DFT results

1. antiperovskite InCo3N: BEEF-vdW net magnetic moment 0.59 μB per atom
2. NiInBi (P63mc): DFT (PBEsol) lowest optical phonon at the zone centre (negative if imaginary) 51.87 cm⁻¹
3. FeInPbF6 (#156): HSE06 hybrid DFT net magnetic moment 0.56 μB per atom
4. Cd4SeS2Te (#8): HSE06 hybrid DFT mean distance from Cd to its 4 nearest neighbours 2.654 Å